DFT results

HSE06 trap levels in multiphonon rate equations with Poisson's equation run on lone Zr in HfO2, 6 nm on 1.25 nm of SiO2 finished: log₁₀(ΔVth/mV) = 0.726